DFT results

GGA-PBEsol gives Sn incorporated on the Sb sublattice in a sheet of LiSbSe₂ (12.5% Sn-doped, at an in-plane biaxial strain of +1%) a theoretical gap between filled and empty levels of 0.000 eV.

r²SCANh gives a neutral Sn monovacancy in rutile SnO₂ (24-atom host supercell) a theoretical gap between filled and empty levels of 0.000 eV, a net spin moment of the cell of 4 μB and a largest spin moment on one atom of 0.567 μB.

GFN1-xTB (tight binding) gives a neutral Si-on-Ge antisite defect in SiGe (space group #12) (in-plane biaxial strain of -1%, (112̄0) orientation (pseudocubic {110}), 36-atom simulation cell) a theoretical gap between filled and empty levels of 0.000 eV.

GGA-PBE predicts that Cl incorporated on the Te sublattice (next to 4 Mg) in MgCdHgTe₃ (space group #156) (site fraction 1/24) has a theoretical gap between filled and empty levels of 0.000 eV.

PBE0@PBE gives Na₃NO₃ (space group #108) a theoretical gap between filled and empty levels of 3.607 eV.

rVV10 gives I incorporated on the Te sublattice (site 3 of 3) in Zr₄S₂Se₃Te₃ (space group #156) (site fraction 1/9) (remark: doubtful: the moment doesn't fit the electron count, so bands are partly filled on this k-mesh) a theoretical gap between filled and empty levels of 0.000 eV.

GGA-PBEsol gives Ir incorporated on the Ru sublattice (next to 1 Ge, 6 Ru and 6 Si) in Ru₄GeSi₃ (space group #146) (site fraction 1/16) a theoretical gap between filled and empty levels of 0.000 eV.

HSE gives Ta incorporated on the W sublattice in a sheet of Cu₂WP₂Cl₂ (site fraction 1/4) a theoretical gap between filled and empty levels of 0.999 eV, a net spin moment of the cell of 1 μB and a largest spin moment on one atom of 0.178 μB.